| Crystal | Space group | System | Theory | Electron affinity [eV] |
|---|---|---|---|---|
| Mg2Cd2HgS5 | Cm | (010) surface, 6.1 Å film | HISS | 3.4 |